Computed values

Y3AsTe2 [P-3m1] was studied in r2SCAN+rVV10, where its reflectance dip wavelength equals 670 nm and its reflectance R(λ_dip) equals 10 %.